Simulation summary

TM run on Ta3Mn3Ir3Al2Tl (Imm2) (remark: doubtful: it includes the strain energy of another functional's geometry) finished: ΔE_mix vs. F-43m TaMnIrAl and F-43m TaMnIrTl = 8.653 meV per atom
r2SCAN+rVV10 run on Ta3Mn3Ir3AlTl2 (Imm2) finished: ΔE_mix vs. F-43m TaMnIrAl and F-43m TaMnIrTl = -0.802 meV per atom